DFT (r2SCAN) gives Ru3MgSr4O12 (space group Im-3m) a mean Bader effective charge QB of Sr of 1.64 e, a mean Bader effective charge QB of Mg of 1.76 e, a mean Bader effective charge QB of Ru of 2.04 e and a mean Bader effective charge QB of O of -1.20 e.
DFT (r2SCAN) predicts that Al2Te4O11 (space group P2_1/c) has a mean Bader effective charge QB of Al of 2.60 e, a mean Bader effective charge QB of Te of 2.43 e and a mean Bader effective charge QB of O of -1.36 e.
DFT (r2SCAN) gives Hf4BN3 (space group Pm-3m) a mean Bader effective charge QB of Hf of 1.98 e, a mean Bader effective charge QB of B of -2.00 e and a mean Bader effective charge QB of N of -1.97 e.
DFT (r2SCAN) gives InCo2Gd (space group Pmma) a mean Bader effective charge QB of Gd of 1.38 e, a mean Bader effective charge QB of Co of -0.39 e and a mean Bader effective charge QB of In of -0.61 e.